r2SCAN meta-GGA gives orthorhombic SrPtZn2Ge (space group Imm2) a NN Pt–Ge separation of 2.51 angstrom, a NN Zn–Ge separation of 2.53 angstrom, a Zn–Zn nearest-neighbor distance of 2.54 angstrom and a NN Sr–Zn separation of 3.33 angstrom.